When wurtzite AlN with Sb on 33.3% of the cation sites (stress-free, one quasi-random Al32Sb16N48 cell, single domain) is calculated with r2SCAN+rVV10 (remark: this method missed its lab check; the gap is narrow, which makes responses unsure), the piezoelectric coefficient d31 is -0.4 pm/V and the piezoelectric coefficient d15 is -0.6 pm/V.
We ran r2SCAN+rVV10 on Y,Ge-codoped polar orthorhombic (Pca2_1) Hf₀.₅Zr₀.₅O₂ with Y on 6.25% and Ge on 3.12% of the cation sites and compensating vacancies on 1.56% of the O sites (stress-free, one Zr₁₅Hf₁₄Y₂GeO₆₃ SQS, monodomain, 1 = long axis, 3 = polarization direction with fluorite as the nonpolar reference) (remark: not checked against measurements) and found that its piezoelectric coefficient d31 is -2.4 pm/V, its piezoelectric coefficient d32 is -2.3 pm/V, its piezoelectric coefficient d15 is -0.7 pm/V and its piezoelectric coefficient d24 is 10.0 pm/V.
We ran r2SCAN+rVV10 on vacancy-compensated Yb-doped Pca2₁ ZrO₂, Yb on 12.5% of cation sites and vacancies on 3.12% of O sites (stress-free, one Zr₂₈Yb₄O₆₂ SQS, monodomain, 1 = long axis, 3 = polarization direction with fluorite as the nonpolar reference) (remark: not checked against measurements; uncertain, as one strain is very soft) and found that its piezoelectric coefficient d31 is -4.1 pm/V, its piezoelectric coefficient d32 is -4.7 pm/V, its piezoelectric coefficient d15 is -18.2 pm/V and its piezoelectric coefficient d24 is 56.0 pm/V.
When polar orthorhombic (Pca21) ZrO2 with Ca on 9.38% of the cation sites and compensating vacancies on 4.69% of the O sites (stress-free, one quasi-random Zr29Ca3O61 cell, single domain, axis 1 the long one and 3 along the polarization as counted from fluorite) is calculated with DFT-PBEsol (remark: not checked against measurements; the polar phase is strongly distorted; uncertain, as one strain is very soft), the piezoelectric coefficient d31 is 0.8 pm/V, the piezoelectric coefficient d32 is -2.3 pm/V, the piezoelectric coefficient d15 is 1.4 pm/V and the piezoelectric coefficient d24 is 13.8 pm/V.
We ran r2SCAN+rVV10 on wurtzite-type Al₀.₇₅Sc₀.₂₅N substituted with beryllium on 12.5% of the cation sites and compensating nitrogen vacancies on 4.17% of the nitrogen sites (stress-free, Al₃₀Sc₁₂Be₆N₄₆ SQS supercell, one configuration, monodomain) (remark: this method missed its lab check) and found that its piezoelectric coefficient d31 is -6.4 pm/V and its piezoelectric coefficient d15 is -1.8 pm/V.
When polar orthorhombic (Pca21) Hf0.5Zr0.5O2 with Dy on 12.5% of the cation sites and compensating vacancies on 3.12% of the O sites (stress-free, one quasi-random Hf14Zr14Dy4O62 cell, single domain, axis 1 the long one and 3 along the polarization as counted from fluorite) is calculated with DFT-r2SCAN (remark: not checked against measurements), the piezoelectric coefficient d31 is 1.3 pm/V, the piezoelectric coefficient d32 is -3.1 pm/V, the piezoelectric coefficient d15 is 3.0 pm/V and the piezoelectric coefficient d24 is 9.7 pm/V.
When Mg and V co-doped wurtzite AlN (33.3% and 16.7% of cation sites, respectively) (stress-free, Al₂₄Mg₁₆V₈N₄₈ SQS supercell, one configuration, monodomain) is calculated with DFT-r2SCAN (remark: the same calculation in r2SCAN+rVV10 missed its lab check), the piezoelectric coefficient d31 is -5.1 pm/V and the piezoelectric coefficient d15 is -1.6 pm/V.
When Si-alloyed polar Pca2₁ Hf₀.₅Zr₀.₅O₂ with Si on 9.38% of cation sites (stress-free, one Zr₁₅Hf₁₄Si₃O₆₄ SQS, monodomain, 1 = long axis, 3 = polarization direction with fluorite as the nonpolar reference) is calculated with r2SCAN+rVV10 (remark: not checked against measurements; uncertain, as one strain is very soft), the piezoelectric coefficient d31 is -5.8 pm/V, the piezoelectric coefficient d32 is -3.0 pm/V, the piezoelectric coefficient d15 is -9.8 pm/V and the piezoelectric coefficient d24 is 17.9 pm/V.